DFT results

We ran BEEF-vdW on neutral La_{Ca} in rhombohedral LaCaPTe [R3m] (28-atom supercell, referenced to the pure elements) (remark: doubtful) and found that its defect formation energy is -0.3 eV.
When orthorhombic ZnNi₈Si₂(001) [Immm] (slab thickness = 15.8 Å) is calculated with r2SCAN meta-GGA, the E_vac − EF is 5.0 eV.
We ran DFT (PBEsol) on monoclinic scandium niobate(110) [C2/m] (slab thickness = 11.1 Å) and found that its γ_surf is 0.7 J m⁻².
We ran r2SCAN meta-GGA on monoclinic Lu₄Te₃S₂O₂ [C2] and found that its calculated band gap is 1.3 eV.
When huntite-type Al₃DyB₄O₁₂ is calculated with PBEsol+U, the highest spin magnetic moment among all atomic sites is 4.862 μ_B.
When neutral Ti_{Ru} in orthorhombic RuTi₂ [Cmcm] (supercell of 36 atoms, under titanium-rich conditions) is calculated with HSE06 hybrid DFT (remark: doubtful: it includes the strain energy of another functional's geometry), the defect formation energy is 0.6 eV.
We ran DFT (PBEsol) on Y4Si5Ge [C2/m] and found that its atomic volume is 20 Å³/atom.
When Cd_{Sc} in trigonal ScRbGeBr₆ [P312] (1-in-6 replacement) is calculated with r2SCAN meta-GGA, the energy of substitution is 5.0 eV.
We ran HSE06 hybrid DFT on TiTaAlC [P-6m2] and found that its mean density of states in a window of roughly ±0.4 eV centred on EF is 0.249 states/eV per atom.
When Zn substituting for Cd in MgCd2HgTe4 [Amm2] (1 in 8) is calculated with r2SCAN meta-GGA, the calculated largest spacing between adjacent energy levels near the Fermi level is 0.813 eV and the calculated gap between the highest occupied and lowest unoccupied levels is 0.813 eV.
We ran DFT (PBEsol) on hexagonal SnIrCa [P6̄2m] and found that its formation enthalpy is -0.5 eV atom⁻¹.
We ran HSE06 hybrid DFT on cubic RhMnTiGe(110) [F4̄3m] (slab thickness = 8.4 Å) (remark: doubtful) and found that its highest spin magnetic moment among all atomic sites is 3.885 μ_B.
We ran r2SCAN meta-GGA on tetragonal Au₈Cr(100) [I4/mmm] (slab thickness = 8.6 Å) and found that its γ_surf is 1.1 J m⁻².
We ran DFT-LDA on In2GaP2As [Cm] (remark: doubtful: the gap is so narrow that the bands may be inverted) and found that its electron effective mass is 0.03 mₑ.
When a neutral Pd vacancy (next to 8 Pd and 4 Ti) in TiPd6Bi [P4/mmm] (32-atom cell) is calculated with r2SCAN meta-GGA, the mean density of states in a window of roughly ±0.4 eV centred on EF is 0.500 states/eV per atom.
We ran r2SCAN+D3(BJ)-ATM on TaNb2Mo5 [I4/mmm] and found that its mean density of states in a window of roughly ±0.4 eV centred on EF is 0.545 states/eV per atom.